First-principles data

BaCu2F8 [C2]; GW (G0W0@r2SCAN); computed band gap E<sub>g</sub> 2.92 eV
La2NiPt3As4 [P-4m2]; HSE06 hybrid DFT; computed band gap E<sub>g</sub> 0.00 eV